Q: What does r2SCAN meta-GGA give for monoclinic InAl₂P₃ (space group No. 9)?
A: The bulk modulus is 83 GPa.

Task: estimate the MACE-MPA-0 (machine-learned potential) result for monoclinic Ca₂TiSiSe₂O₁₂ (space group No. 5).
Answer: bulk modulus 114 GPa

Q: What does MACE-MPA-0 (machine-learned potential) give for rhombohedral FeCo₂Ni₂ (space group No. 160)?
A: The bulk modulus is 184 GPa.

Q: What does DFT (PBEsol) give for tetragonal WCoGe₂Si₂ (space group No. 123)?
A: The bulk modulus is 185 GPa.

Q: What does DFT (PBEsol) give for Ca3Zn2Si4 (space group C2/m)?
A: The bulk modulus is 64 GPa.

Task: estimate the DFT (PBEsol) result for tetragonal MnCuIn₂ (space group No. 123).
Answer: bulk modulus 97 GPa

Q: What does HSE06 hybrid DFT give for cubic RhAsSe (space group No. 198)?
A: The bulk modulus is 151 GPa.

Q: What does r2SCAN meta-GGA give for tetragonal BaCuS₂ (space group No. 123)?
A: The bulk modulus is 57 GPa.

Task: estimate the r2SCAN+rVV10 result for monoclinic CaGe₃S₄ (space group No. 6) (remark: doubtful: this method may have relaxed the cell to another structure than the given one).
Answer: bulk modulus 45 GPa

Task: estimate the MACE-MPA-0 (machine-learned potential) result for tetragonal Fe₂IrAl₃ (space group No. 123).
Answer: bulk modulus 163 GPa

Task: estimate the MACE-MPA-0 (machine-learned potential) result for tetragonal Ti₃AuAl₂ (space group No. 123).
Answer: bulk modulus 133 GPa

Task: estimate the DFT (PBEsol) result for In5NP3As (space group R3m).
Answer: bulk modulus 69 GPa

Q: What does DFT (PBEsol) give for Hf2Co4Ga3 (space group C2/m)?
A: The bulk modulus is 166 GPa.

Q: What does MACE-MPA-0 (machine-learned potential) give for BaMgSi (space group Pnma)?
A: The bulk modulus is 37 GPa.

Task: estimate the SevenNet-0+D3(BJ) (machine-learned potential) result for monoclinic RhSeI (space group No. 11) (remark: doubtful: it relaxed to a cell whose proportions differ from the given one's by over 8%).
Answer: bulk modulus 21 GPa

Q: What does r2SCAN meta-GGA give for Zr8C2SO (space group C2/m)?
A: The bulk modulus is 136 GPa.

Q: What does MACE-MPA-0 (machine-learned potential) give for hexagonal TiNbGe (space group No. 189)?
A: The bulk modulus is 184 GPa.

Q: What does PET-OMat-S (machine-learned potential) give for Ti8Si (space group I4/mmm)?
A: The bulk modulus is 114 GPa.

Q: What does DFT (PBEsol) give for trigonal Al₂InSi₃C₃N₃ (space group No. 157)?
A: The bulk modulus is 197 GPa.

Task: estimate the DFT (PBEsol) result for orthorhombic BaAgO₂ (space group No. 65) (remark: doubtful: it relaxed to a cell whose proportions differ from the given one's by over 8%).
Answer: bulk modulus 97 GPa

Task: estimate the SevenNet-l3i5 (machine-learned potential) result for tetragonal Y₂ZnAl (space group No. 123).
Answer: bulk modulus 64 GPa

Q: What does rVV10 give for monoclinic Pb₄AtI₇ (space group No. 8)?
A: The bulk modulus is 17 GPa.

Q: What does SevenNet-0 (machine-learned potential) give for monoclinic MnCoPt₂Ni₂ (space group No. 10)?
A: The bulk modulus is 144 GPa.

Task: estimate the PET-OMat-S (machine-learned potential) result for hexagonal LaPdGa (space group No. 189).
Answer: bulk modulus 72 GPa

Task: estimate the MACE-MPA-0 (machine-learned potential) result for Ba5O4 (space group I4/m).
Answer: bulk modulus 35 GPa

Task: estimate the DFT (PBEsol) result for monoclinic Mg₂CdZnS₃Te (space group No. 6).
Answer: bulk modulus 56 GPa

Task: estimate the r2SCAN meta-GGA result for Cr3W4CN6 (space group P3m1).
Answer: bulk modulus 375 GPa

Q: What does SevenNet-0 (machine-learned potential) give for tetragonal Ti₅Ni₃ (space group No. 123)?
A: The bulk modulus is 146 GPa.

Q: What does DFT (PBEsol) give for triclinic V₂Ti₂O₇ (space group No. 2)?
A: The bulk modulus is 128 GPa.

Task: estimate the PET-MAD-S 1.6 (machine-learned potential) result for tetragonal Cs₂MgBr₄ (space group No. 139).
Answer: bulk modulus 17 GPa

Task: estimate the SevenNet-l3i5 (machine-learned potential) result for hexagonal BaNi₂Si (space group No. 194).
Answer: bulk modulus 73 GPa

Q: What does HSE06 hybrid DFT give for rhombohedral CsRb₂Au₃SbAs (space group No. 160)?
A: The bulk modulus is 18 GPa.